DFT results

crystal & case & method & remark & Zr 3d5/2 BE (vs. E$_{vac}$ of the adsorbate-free surface, one-point calibration to experiment) [eV] \\
\hline
hydroxylated monoclinic ZrO2(-111), with 4.5 bridging OH per nm² & surface Zr atom (bonded to 6 O, and to O of the adsorbate; 1.2 Å below the adsorbate-free surface's top heavy atom) beside intact adsorbed AlMe2(OiPr), coverage 0.75 per nm² & HSE06 ΔSCF on r2SCAN+rVV10 geometries & its lab check passed, but had no case like this; its calibration, in a metal, may not carry over; a bond of the surface opens; less sure for a transition metal in a compound & 186.35 \\